crystal  case  method  remark  result
hydroxylated wurtzite ZnO(0001), with 5.6 bridging OH per nm²  reaction Hf(NMe2)4 → Hf(NMe2)3* + NMe2* (with further changes of bonds; Hf(NMe2)4 = tetrakis(dimethylamido)hafnium), 1.08 nm² cell  r²SCAN+rVV10  crowded by its periodic images; the polar slab has an unscreened field; the saddle may be that of another motion  q$_{Bader}$ of the reacting Zn atom at the transition state 1.24 e; q$_{Bader}$ of the reacting O atom at the transition state -1.31 e; q$_{Bader}$ of the reacting Hf atom at the transition state 2.56 e; q$_{Bader}$ of the reacting N atom at the transition state -1.16 e
bare TiN(100)  reaction ZnEt2 → ZnEt* + Et* (dissociative adsorption), 1.16 nm² cell  r²SCAN+rVV10  -  Bader charge of reacting Zn (TS) 0.33 e; Bader charge of reacting C (TS) -0.38 e
unterminated amorphous InGaZnO$_{4}$  reaction MoO2Cl2 → MoO2Cl* + Cl* (dissociative adsorption), computational cell spanning 1.16 nm^2  r²SCAN+rVV10  one patch of a glass that a learned potential made; charges from the smooth valence density  Bader partial charge q of the Zn reaction center in the transition state 1.27 e; Bader partial charge q of the O reaction center in the transition state -1.30 e; Bader partial charge q of the Mo reaction center in the transition state 2.58 e; Bader partial charge q of the Cl reaction center in the transition state -0.68 e